Simulation summary

At the HSE level, C on Al's site in α-Al2O3 [R-3c] (charge +3, spin 1, about C1 symmetry, nucleus: Al with 6 O at 1.84 to 2.03 Å, 2.0 Å from the atom with the most spin) (remark: the isotropic part lacks core polarization) shows an isotropic ²⁷Al HFCC of -10.7 MHz and a ²⁷Al anisotropic hyperfine constant b (A∥ = a + 2b) of -0.42 MHz.